Q: What does PET-OMat-S+D3(BJ) (machine-learned potential) give for Li1 Na2 S4 Ta1 (P-42m)?
A: The atomic volume is 34 Å3/atom.